Computed values

According to DD-r²SCANH, discandium trisulfide (Sc2S3) (#12) has a theoretical band gap of 2.3 eV. Measurements on Sc2S3 (Fddd) find a band gap of 2.8 eV.